Q: What does r²SCAN+rVV10 give for one gallium atom on an unsupported, defect-free monolayer of 1H-WSe₂ (remark: not checked against measurements)?
A: The barrier to pass through the sheet from where it lands is 3.45 eV.

Task: estimate the DFT-r2SCAN result for BiPtTe (space group P213) (r2SCAN structure) (remark: without dispersion, so weakly bound layers or chains may lie too far apart).
Answer: product ρλ of resistivity and mean free path (constant mean free path) 19.5 ×10⁻¹⁶ Ω m²

Q: What does HSE06 on r²SCAN+rVV10 geometries give for monolayer WS2 on a polar monolayer of CuGaP2Se6 (2×2 on 1×1 cells, the polar layer strained to fit, the polar layer's dipole away from WS2, which lies on its side without the Cu) (remark: not checked against measurements)?
A: The valence band offset (WS2's edge minus the polar layer's) is 0.266 eV, the valence band edge of WS2 relative to the vacuum below the polar layer is -5.775 eV, the conduction band offset (WS2's edge minus the polar layer's) is 0.705 eV and the conduction band edge of WS2 relative to the vacuum below the polar layer is -3.445 eV.

Task: estimate the RPBE result for Ir6 cluster on Cu(111) (lowest-energy structure found, unreacted with the surface) (remark: the same calculation in r2SCAN+rVV10 missed its lab check; a larger cell may hold a lower, longer shape).
Answer: binding energy per atom against isolated adatoms (positive if bound) 1.55 eV, energy to detach one atom as an isolated adatom 2.56 eV, energy per atom relative to the bulk metal 1.39 eV, binding energy per atom against free atoms (positive if bound) 5.14 eV, energy to split into adsorbed clusters of 4 and 2 atoms 2.79 eV and energy to split into adsorbed clusters of 3 and 3 atoms 3.23 eV

Q: What does r²SCAN ΔSCF on r²SCAN+rVV10 geometries give for an O atom (bonded to C and Ge; one of 4 alike) of gaseous tetramethoxygermane (Ge(OMe)4) (gas phase, single molecule)?
A: The core-level O 1s binding energy (from the vacuum level, calibrated to one measured line) is 537.83 eV, the core-level O 1s binding-energy shift (relative to O bonded to 2 H in gaseous H2O) is -2.07 eV, the initial-state part of the O 1s shift (relative to O bonded to 2 H in gaseous H2O) is 0.01 eV and the final-state (screening) part of the O 1s shift (relative to O bonded to 2 H in gaseous H2O) is -2.08 eV.

Task: estimate the scalar-relativistic Hartree-Fock result for a neutral B atom interacting with a neutral Sr atom in vacuum (lowest-energy state found, classical scattering from the repulsive branch, as a function of c.m. collision energy) (remark: not checked against measurements).
Answer: momentum-transfer cross section (at 100 eV) 2.58 Å², momentum-transfer cross section (at 300 eV) 1.37 Å², momentum-transfer cross section (at 1000 eV) 0.594 Å² and momentum-transfer cross section (at 3000 eV) 0.243 Å²

Task: estimate the ωB97X-D3(BJ) result for gaseous RhO3 (name: rhodium trioxide).
Answer: zero-point energy 0.189 eV

Q: What does HSE06 ΔSCF on r²SCAN+rVV10 geometries give for a Mo atom (in CH3Cl3MoO; bonded to O and 3 Cl, and to 2 O of the surface) of the adsorbed product of the step O-MoCl4* + MeOH → O-MoCl3(OMe)* + HCl (earlier: MoCl5 binds at O-H and loses Cl as HCl) on α-cristobalite SiO2(101) with 4.9 single silanols per nm² (coverage 0.61 per nm²) (remark: its lab check passed, but had no case like this; its calibration, in a metal, may not carry over; the product may have lower forms; about the mean of a spin-split line; functionals disagree widely; less sure for a transition metal in a compound)?
A: The core-level Mo 3d5/2 binding energy (from the vacuum level of the adsorbate-free surface, calibrated to one measured line) is 238.97 eV.

Q: What does DFT-r2SCAN give for wurtzite GaN with Sc on 41.7% of the cation sites ((0001) film at -1% biaxial strain, one quasi-random Ga28Sc20N48 cell) (remark: not checked against measurements)?
A: The longitudinal sound speed along c at open circuit is 7.14 km/s.

Task: estimate the r²SCAN-D4//ωB97X-D3(BJ) result for gaseous EtCp⁺ (triplet, cation of: ethylcyclopentadienyl radical) (remark: the singlet is spin-contaminated, so the true gap may differ much; a ground state's spin is unsure).
Answer: electronic energy of the singlet relative to the triplet 0.07 eV

Q: What does ωB97M(2)//PBE0-D3(BJ) give for the gas-phase reaction AlHI2 → AlHI + I (remark: not checked against measurements)?
A: The reaction enthalpy at 298 K is 340.0 kJ/mol.

Task: estimate the rev-vdW-DF2//r²SCAN+rVV10 result for C₂H₂ on (2×1) Si₀.₅Ge₀.₅(100) with the dimer dangling bonds saturated by hydrogen, one H per dimer atom (0.82 intact molecules per nm²) (remark: not checked against measurements; one random arrangement of the alloy; at best metastable, as a reacted form is lower in r2SCAN+rVV10).
Answer: adsorption energy (negative if bound) -0.14 eV

Q: What does detailed balance with unit sticking on optB88-vdW//rev-vdW-DF2 give for CH₃NHCHCH₂/Ni(111) (remark: the same calculation in rev-vdW-DF2 missed its lab check on binding energies)?
A: The log10 of the desorption rate constant in s⁻¹ (200 °C) is 2.5, the log10 of the desorption rate constant in s⁻¹ (300 °C) is 5.2 and the log10 of the desorption rate constant in s⁻¹ (400 °C) is 7.0.

Q: What does r²SCAN on r²SCAN+rVV10 geometries give for a Cl atom (in ClMoO2; bonded to Mo) of the adsorbed product of the step Si-H* + MoO2Cl2 → Si-MoO2Cl* + HCl on H-covered Si(100)-p(2×1) with all dimers doubly occupied (one H per dimer Si) (at a coverage of 0.85/nm²) (remark: the product may have lower forms)?
A: The Bader charge of Cl (ground state) is -0.51 e.

Task: estimate the DFT-HSE06 result for oxygen-vacancy–hydrogen complex near the interface of an amorphous Al₂O₃ film on amorphous InGaZnO₄ (in the amorphous InGaZnO₄, 1.5 Å away from interface 1) (remark: one site in one model; a nearby site is lower; a lower state of another sort isn't counted; a lower structure may be missing; the passivant doesn't stay bonded at the defect; includes a wider rearrangement of the stack; not checked against measurements).
Answer: binding energy (positive if bound) relative to interstitial H 4.7 Å into the amorphous InGaZnO4 (Fermi level at the VBM of amorphous InGaZnO4) -0.15 eV, binding energy (positive if bound) relative to interstitial H 4.7 Å into the amorphous InGaZnO4 (Fermi level at mid-gap of amorphous InGaZnO4) -0.15 eV and binding energy (positive if bound) relative to interstitial H 4.7 Å into the amorphous InGaZnO4 (Fermi level at the CBM of amorphous InGaZnO4) -0.15 eV

Q: What does BEEF-vdW on rescaled rev-vdW-DF2 geometries give for the Mo(111) slab with a single Zn-for-Mo substitution at 2.5 Å depth (remark: the same calculation in rev-vdW-DF2 missed its lab check on pure metals)?
A: The substitution energy (Zn taken from solid Zn, Mo returned to solid Mo) is 0.96 eV and the segregation energy (from the like site 5.2 Å deep, negative if this site is favored) is 0.02 eV.

Task: estimate the rev-vdW-DF2 result for HCHO adsorbed on Al/Sc-terminated Al3Sc(111) (remark: this method missed its lab check).
Answer: adsorption energy (negative if bound) -2.19 eV and formation energy (against CH4(g), H2O(g) and H2(g)) 0.14 eV

Task: estimate the HSE06 ΔSCF on r²SCAN geometries result for an Al-for-Hf substitution paired with a N-for-O substitution in m-hafnium oxide (charge +2, on the O site with 3 Hf at 2.04 to 2.14 Å, atom: Hf with 6 O at 2.03 to 2.22 Å and 1 N at 2.43 Å, 2.2 Å from the defect) (remark: such values missed their lab check, which had only other elements; the frozen core may make Hf's shifts 10 to 20% too large).
Answer: core-level Hf 4f binding-energy shift (relative to the perfect crystal) 0.49 eV

Q: What does DFT-r2SCAN give for the Σ5 (110)/(7-10)[001] asymmetric tilt grain boundary in bcc W?
A: The shortest W-W distance is 2.57 Å.

Task: estimate the r²SCAN+rVV10 result for monoclinic (P21/c) Hf0.25Zr0.75O2 (stress-free, one quasi-random Zr24Hf8O64 cell).
Answer: mean Bader charge of Hf 2.72 e, mean Bader charge of Zr 2.68 e and mean Bader charge of O -1.35 e

Task: estimate the transition-state theory on rev-vdW-DF2//r²SCAN+rVV10 result for tetrakis(dimethylamido)hafnium adsorbed on a full inhibitor layer of acetic acid (bound by AcOH → C2H3O2* + ½ H2; 7.6 per nm²) on clean (0001) surface of ruthenium (10 Pa gas pressure, 1.57 nm² cell) (remark: not checked against measurements; with estimated vibrations).
Answer: log10 of the equilibrium fractional coverage by the intact molecule, ignoring reactions (250 °C) -11.4

Experimentally, Cr5B3 (I4/mcm) has a = 5.46 Å (Cr5B3 type).
Q: What does DFT-r2SCAN give for Cr₅B₃ (space group I4/mcm, tetragonal)?
A: The lattice constant a is 5.409 Å and the lattice constant c is 9.863 Å.

Q: What does ωB97M(2)//ωB97M-V give for the gas-phase reaction BiH2Br → BiH + HBr (remark: not checked against measurements; the products need a change of spin)?
A: The activation enthalpy at 298 K (one step) is 138.1 kJ/mol.

Task: estimate the LAK result for interstitial O in a stack of amorphous ZrO2 between Pt(111) electrodes (0.9 Å from the electrode's outer plane at interface 2, 9.9×10¹³ per cm²) (remark: one site in one model; run without spin).
Answer: number of Bader electrons that the electrode gains from the defect -0.94 and Bader charge of the O atom -1.00 e

Task: estimate the DFT-HSE06 result for Pca2₁ ZrO₂ with 3.12% Gd on cation sites and 1.56% F on anion sites (zero stress, one Zr₃₁GdO₆₃F special quasirandom structure (SQS)) (remark: not checked against measurements).
Answer: Hill bulk modulus 205 GPa and Hill shear modulus 106 GPa

Task: estimate the LC-ωPBE-D3(BJ)/SMD//B3LYP-D4 result for Si(OH)₃–GeH₃ + H2O (aqueous Si–Ge cleavage, SiGe cluster model) (associative pathway in pure water, 3 extra explicit H2O) (remark: this method missed its lab check; in ωB97M-V/SMD it lies below a neighboring minimum, so is no barrier from that side).
Answer: Gibbs energy of the first transition state relative to the separated reactants (Si-O forms, 25 °C) 59.3 kJ/mol and Gibbs energy of the third transition state relative to the separated reactants (H transfer, 25 °C) 55.1 kJ/mol

Q: What does HSE06 on r²SCAN+rVV10 geometries give for perovskite BaTiO₃ with 3 Ti replaced by Sn in a supercell of 8 formula units (quasi-random site occupation (one cell), zero-stress geometry) (remark: not checked against measurements)?
A: The energy relative to 0.625 perovskite BaTiO3 + 0.375 perovskite BaSnO3 is -1.4 meV per formula unit.

Q: What does LAK on r²SCAN geometries give for an O atom (bonded to 2 Ga; 3.61 Å from the defect) at interstitial H (charge -1; as H on metal; nearest metals Ga at 1.6 Å, Ga at 2.1 Å, Ga at 3.0 Å, Ga at 3.1 Å and Zn at 3.3 Å) in Ga-Zn-O in the amorphous phase (Ga:Zn at. ratio 5:1) (remark: such values missed their lab check; a learned potential made the glass; usually not the lowest form at this charge; includes a lasting rearrangement of the glass)?
A: The quadrupole coupling C_Q of ¹⁷O is -5.30 MHz.

Q: What does r²SCAN ΔSCF give for a C-for-O substitution paired with a Ge-for-Zr substitution in m-zirconia (charge +2, on the O site with 3 Zr at 2.05 to 2.16 Å, atom: Ge with 3 O at 1.90 to 2.27 Å and 1 C at 1.94 Å, part of the defect) (remark: such values missed their lab check)?
A: The core-level Ge 2p binding-energy shift (relative to Ge on Zr's site at charge 0) is -0.85 eV, the initial-state part of the Ge 2p shift (relative to Ge on Zr's site at charge 0) is -0.44 eV and the final-state (screening) part of the Ge 2p shift (relative to Ge on Zr's site at charge 0) is -0.41 eV.

Task: estimate the DFT-r2SCAN result for H interstitial at the (111) intrinsic stacking fault in platinum (space group Fm-3m, cubic) (remark: not checked against measurements).
Answer: segregation energy (on the lowest site in the fault, negative if bound) -0.112 eV

Q: What does r²SCAN+rVV10 give for the reaction HfCl4 → HfCl3* + Cl* on amorphous Al2O3 with 7.2 F per nm² (1.11 nm² cell) (remark: this method missed its lab check on barriers; an unconfirmed saddle; one patch of a glass that a learned potential made; the slab has a lower form)?
A: The transition-state energy (relative to the separated reactants) is -1.41 eV.

Task: estimate the r²SCAN on r²SCAN+rVV10 geometries result for a surface Ru atom (bonded to 6 Al and 4 Ru, and to 2 Cl and Mo of the adsorbate; 0.4 Å above the adsorbate-free surface's top heavy atom) beside intact adsorbed MoOCl4 on bare, unpassivated (110) RuAl (at a coverage of 1.00/nm²) (remark: at best metastable, as a reacted form is lower).
Answer: Bader charge of Ru (ground state) -1.04 e and Bader charge of Ru (with the core hole, counting its charge) -1.00 e